hybrid DFT (HSE06) run on SrFe2P4 (space group I4/mmm), S substituting for P, 1 in 16 finished: density of electronic states g(E) within roughly 0.4 eV on either side of the Fermi level = 0.365 states/eV per atom
hybrid DFT (HSE06) run on Hf4FeCu3 (space group #47), Pd replacing Cu (next to 4 Cu, 2 Fe and 8 Hf), substitution level 1/12 (remark: doubtful: the cells may differ in a second way, such as a distortion that only some of them made, so their differences needn't come from the stated change) finished: density of electronic states g(E) within roughly 0.4 eV on either side of the Fermi level = 0.544 states/eV per atom
AM05 run on ZrTa2NbN4 (space group #187), neutral interstitial H, 32-atom supercell, elemental reference states (remark: doubtful: it includes the strain energy of another functional's geometry) finished: formation enthalpy = 0.74 eV
DFT-PBEsol run on ordered Ge0.75Si0.25O2 (space group #10) finished: enthalpy of formation = -1.99 eV/atom
hybrid DFT (HSE06) run on Ca2Mn2VO8 (space group #5) finished: average distance d_avg from V to the 4 nearest atoms = 1.851 angstrom, average distance d_avg from Mn to the 4 nearest atoms = 1.875 angstrom
HSE06+D3 run on TiSe2S (space group #11) finished: calculated energy band gap = 0.64 eV
DFT (r2SCAN) run on Sc2TiInO (space group #123), Sn replacing Ti, substitution level 1/6 finished: substitutional energy = 1.24 eV
hybrid DFT (HSE06) run on Ba3MgTaNbO9 (space group #156), neutral Nb self-interstitial, 30-atom supercell, elemental reference states (remark: doubtful: it includes the strain energy of another functional's geometry) finished: formation enthalpy = 6.65 eV
r2SCAN+rVV10 run on Nb12Al5SiC6 (space group #189) finished: density of electronic states g(E) within roughly 0.4 eV on either side of the Fermi level = 0.350 states/eV per atom
DFT-PBEsol run on ScRhNiZn (space group F-43m) finished: density of electronic states g(E) within roughly 0.4 eV on either side of the Fermi level = 0.475 states/eV per atom
vdW-DF3-opt1 run on ordered PtSSe0.75Te0.25 (space group #156) finished: density of electronic states g(E) within roughly 0.4 eV on either side of the Fermi level = 0.215 states/eV per atom
MS-B86bl run on Ti5Sb3(101) surface (space group #140), 9.6 Å thick (remark: doubtful: it includes the strain energy of another functional's geometry) finished: surface energy = 0.99 J m-2
hybrid DFT (HSE06) run on CuAuBi2Te6 (space group #8) finished: mean atomic volume = 33.5 Å3/atom
DFT (r2SCAN) run on YbNi2P2(100) surface (space group #139), 7.7 Å thick finished: ⟨dNN⟩ = 2.329 angstrom, geometric slab thickness excluding atomic radii = 5.932 angstrom, shortest nearest-neighbor distance = 2.169 angstrom
DFT-PBEsol run on In5AsSb4 (space group C2/m), neutral Sb vacancy (site 1 of 2), 30-atom cell, from the pure elements finished: formation enthalpy = 0.40 eV
hybrid DFT (HSE06) run on YScN2 (space group #65), P replacing N (site 4 of 4), substitution level 1/24 finished: calculated largest spacing between adjacent energy levels near the Fermi level = 0.823 eV, calculated ε(lowest unoccupied) − ε(highest occupied) = 0.823 eV
PET-MAD-S 1.6 (machine-learned potential) run on Ge3Si (space group I-42d), neutral Si vacancy, 64-atom cell, Ge-rich finished: formation enthalpy = 2.57 eV
hybrid DFT (HSE06) run on ordered PbMg0.5Cd0.5SnSe3 (space group #5) finished: average distance d_avg from Cd to the 6 nearest atoms = 2.930 angstrom, average distance d_avg from Mg to the 6 nearest atoms = 2.814 angstrom
DFT (r2SCAN) run on Ag, Pt on a lattice site, dopant: Pt, 6.25% finished: density of electronic states g(E) within roughly 0.4 eV on either side of the Fermi level = 0.266 states/eV per atom
DFT (r2SCAN) run on In5Bi2Te (space group #42) finished: lattice constant a = 11.45 angstrom, lattice constant b = 12.28 angstrom, length of lattice vector c = 6.753 angstrom
r2SCAN+D3(BJ) run on Sn3PtS5Se3 (space group Pm), P substituting for S (site 1 of 5), 1 in 10 (remark: doubtful: the moment doesn't fit the electron count, so bands are partly filled on this k-mesh) finished: total magnetization of the cell = 0.852 μ_B, maximum atom-resolved spin moment = 0.331 μ_B
SevenNet-0 (machine-learned potential) run on LaLuAl2O6 (space group #44), neutral Lu antisite on the La site, 40-atom supercell, elemental reference states finished: formation enthalpy = 0.03 eV
DFT (LDA) run on Ga2NP (space group Cm), (010) surface, 5.3 Å film finished: electron affinity = 4.61 eV
DFT-PBEsol run on TiRuRhZn, (110) slab, ~8 Å thick, outermost Rh replaced by Pd finished: ⟨dNN⟩ = 2.525 angstrom, thickness excluding van der Waals radii = 6.841 angstrom, substituent–host NN distance in the slab = 2.588 angstrom